Computed values

crystal & symmetry & functional & remark & m$_e$* [m_0] \\
\hline
CsLuTe2 & R-3m & LMBJ & - & 0.49 \\
stannite Ag$_2$CdGeSe$_4$ & - & DFT-r2SCAN & doubtful: the gap is so narrow that the bands may be inverted & 0.06 \\
rhombohedral Zn$_2$TiGeO$_6$ & R3 & rev-vdW-DF2 & - & 1.54 \\
tetragonal ZnSc$_2$SnN$_4$ & I-4 & mBJ & - & 0.68 \\
trigonal TePBr & P3m1 & DFT (LDA) & - & 0.22 \\
cubic NaAg$_3$SiSe$_4$ & P-43m & DFT-PBEsol & - & 0.45 \\
rhombohedral RbRhS$_2$ & R3m & rev-vdW-DF2 & - & 0.43 \\
monoclinic H$_4$CrO$_2$Br$_2$ & C2/m & HLE16 & doubtful & 1.86 \\